First-principles data

WC gives Ca2In2I3Cl3 in Cm (remark: doubtful: it includes the strain energy of another functional's geometry) a mixing enthalpy with respect to Cmcm CaInCl3 and Cmcm CaInI3 of 1.679 meV atom⁻¹.